* CoSi2 (Fm-3m), free-standing 1.84 nm thick (111) film, 18 atomic layers, both faces Si-terminated and cut 0.77 Å above the next Co layer, with 8.2 N atoms/nm² adsorbed in an ordered layer on the top face: r2SCAN (remark: the adsorbed layer is unstable against desorbing as molecules) z(N) − z(highest film atom) 0.42 angstrom, d_min(N_ads–Si) 1.77 angstrom, d_min(N_ads–Co) 1.91 angstrom
* gas-phase reaction MoOBr4 + SiH4 → Mo(O)HBr3 + SiH3Br: PBE0-D3(BJ) imaginary frequency of the transition state (absolute value) 104 cm⁻¹, breaking Si-H bond length in the transition state 1.649 angstrom, breaking Mo-Br bond length in the transition state 2.669 angstrom, forming Mo-H bond length in the transition state 1.766 angstrom, forming Br-Si bond length in the transition state 2.662 angstrom
* reaction dmap* → CH3N(CH3)CH2C(CH3)O* + H* on Ni(111), dmap: 1-dimethylamino-2-propoxide: RPBE//rev-vdW-DF2 (remark: not checked against measurements) ΔE_rxn (species adsorbed separately) 0.39 eV
* hexagonal MoTe2, Se_Te defect, with the pure elements as reservoirs: r²SCAN+rVV10 with HSE06 band edges (remark: not checked against measurements) formation energy ΔE_f with the Fermi level at the center of the bandgap -0.59 eV, preferred defect charge q with the electron chemical potential at mid-gap 0.00 e
* ZnEt2 adsorbed on bare bixbyite In2O3(111), coverage 0.56 per nm², intact: r²SCAN+rVV10 (remark: at best metastable, as a reacted form is lower in r2SCAN+rVV10) shortest bond from adsorbate Zn to surface O 2.13 angstrom, largest Δr(Zn–C) upon adsorption 0.062 angstrom
* reaction TiCpCl3* + SiCl3* → TiCpCl2* + SiCl4* on Si-terminated C54-TiSi2(111): optB88-vdW//rev-vdW-DF2 (remark: this method puts whole depositions too far uphill) ΔE_rxn (species adsorbed separately) 0.46 eV
* F on O's site in amorphous InGaZnO4 of low density (4.75 g/cm³), at an O site originally bonded to Zn at 1.95 Å, Zn at 2.00 Å, Zn at 2.05 Å, In at 2.06 Å: r2SCAN (remark: a learned potential made the glass; not checked against measurements; one site in one model) O-vacancy filling reaction energy vs. ½F2 (q_empty = 0, q_filled = +1, E_F at CBM, favorable below zero) -4.62 eV, O-vacancy filling reaction energy vs. ½F2 (q_empty = +2, q_filled = +1, E_F at CBM, favorable below zero) -4.60 eV
* hydroxylated wurtzite ZnO(0001) with 5.6 bridging OH/nm², reaction O-ZnEt* + OH → O-Zn(OH)* + Et (ligand's substitution by a radical; following O-H* + ZnEt2 → O-ZnEt* + C2H6; the grafted Zn is bonded to one O and one OH of the surface), 1.08 nm² cell: HSE06-D3(BJ)//r²SCAN+rVV10 (remark: not checked against measurements; the polar slab has an unscreened field) reaction energy from separated reactants to separated products -1.55 eV
* the reaction Mo((CH3)3CN)2(C2H4)Cl* → Mo((CH3)3CN)2Cl* + C2H4* on Mo(110): harmonic transition-state theory on rev-vdW-DF2 (remark: this method missed its lab check on barriers) log10 of the forward rate coefficient in s⁻¹ at 200 °C 11.1, log10 of the forward rate coefficient in s⁻¹ at 300 °C 11.5, log10 of the forward rate coefficient in s⁻¹ at 400 °C 11.8, log10(k_rev/s⁻¹) at 300 °C, per site at unit coverages 8.3
* aqueous cleavage of the Si-H bond of Si(SiH3)(CH3)(OH)-H (a cluster model of silicon with carbon) by HF, 3 further explicit waters, etchant at 1 mol/L, associative path: LC-ωPBE-D3(BJ)/SMD//B3LYP-D4 (remark: this method missed its lab check; in ωB97M-V/SMD it lies below a neighboring minimum, so is no barrier from that side) Gibbs free energy of the first transition state (Si-F bond formation and 2 H transfers) relative to the separated reactants at 25 °C 67.7 kJ/mol
* O⁺ formation from CoO⁺ by Co loss in the gas phase: ωB97M-V//ωB97X-D3(BJ) (remark: not checked against measurements; the double hybrid and the other functionals disagree) fragmentation energy at 0 K 9.15 eV
* interstitial O in amorphous In-Ga oxide (In:Ga = 3:1), at a site where it rests at charge 0 as a peroxide ion, with O bonded to In at 2.12 Å, In at 2.24 Å, and O bonded to In at 2.20 Å, In at 2.28 Å, Fermi level at the conduction band minimum, against ½O2: HISS (remark: a learned potential made the glass; not checked against measurements, and a related check on crystals missed; one site in one model) formation energy in charge state 0 0.85 eV, formation energy in charge state -2 -0.94 eV
* amorphous phase of In-Ga-Zn-O with 1:3:6 cation stoichiometry, Ga atom (bonded to 4 O; 3.02 Å from the defect) at an O vacancy holding one H (charge +1; as H on metal; the missing O was bonded to 2 Ga and 2 Zn; nearest metals Ga at 1.9 Å, Zn at 2.1 Å, Zn at 2.5 Å, Ga at 3.0 Å and Zn at 3.1 Å): r2SCAN (remark: not checked against measurements; a learned potential made the glass; without the cell's charged background, about 0.2 eV higher per unit of positive charge; with the core hole its sign may differ) Ga 1s BE shift (initial state only) vs. mean Ga BE of the defect-free film -0.02 eV, defect-induced initial-state shift in the Ga 1s binding energy of the same atom 0.26 eV
* Ru (0001), bare, reaction [C2H5O]* + HfCp(NMe2)3 → NMe2* + [C2H5O]Hf(C5H5)(NMe2)2 (HfCp(NMe2)3 = (cyclopentadienyl)tris(dimethylamido)hafnium) at a full inhibitor layer of ethanol (bound by EtOH → C2H5O* + ½ H2; 5.7 per nm²), 1.57 nm² cell: rev-vdW-DF2//r²SCAN+rVV10 (remark: not checked against measurements; a lower path may exist; an inhibitor lifts off the surface, over an unknown barrier; from a constrained structure, not a true saddle) E_TS relative to the separated reactants 1.38 eV, reaction barrier from the adsorbed state 1.93 eV
* dissociative attachment process e + SiCl2(C2H4) → Cl⁻ + SiCl(C2H4) in the gas phase: B2GP-PLYP-D3(BJ)//ωB97X-D3(BJ) (remark: not checked against measurements) thermochemical onset at 0 K 1.01 eV
* gas-phase reaction GaHCl⁻ → GaH⁻ + Cl: ωB97M-V//ωB97X-D3(BJ) (remark: not checked against measurements) fragmentation energy at 0 K 4.81 eV